KHg2BSe2S2 in No. 31, with the lattice vectors of AgHg2BSe2S2 / DFT-r2SCAN (remark: doubtful: this method may have relaxed the cell to another structure than the given one; without LO-TO splitting) / ω_max(Γ): 663 cm-1
Ge6SiC in No. 160, +1% strain applied along the [0001] axis / MACE-MPA-0 (machine-learned potential) (remark: without LO-TO splitting) / ω_max(Γ): 532 cm-1
V6Mo3MnCr2 in No. 65, [010] axis strained by +2.4%, remaining dimensions unchanged / DFT-PBEsol (remark: without LO-TO splitting) / ω_max(Γ): 332 cm-1
ScZrIn in No. 107 / MACE-MPA-0 (machine-learned potential) (remark: doubtful: it relaxed to a cell whose proportions differ from the given one's by over 8%; without LO-TO splitting) / ω_max(Γ): 180 cm-1